Calculated properties

Calculations on CsIn2PuBr6 (P1) with r2SCAN+rVV10 yield an absolute value of the spin moment μ_S at the Pu site (SOC included) of 4.64 μB and a net spin moment with SOC of 4.86 μB per formula unit.